Calculated properties

DD-RSH-CAM run on rutile SnO2 [P42/mnm], Be on Sn's site finished: transition level above valence band (+2/+1) = 2.15 eV, transition level below conduction band (+2/+1) = 1.99 eV, transition level above valence band (-1/-2) = 2.87 eV, transition level below conduction band (-1/-2) = 1.27 eV
r²SCAN+rVV10 with HSE06 band edges run on NbSe2Cl2 [P-1], F on Cl's site, site 2i at 0.16 0.99 0.78 (remark: further charges may be stable) finished: unpaired electrons (charge +1) = 1, unpaired electrons (charge 0) = 0.00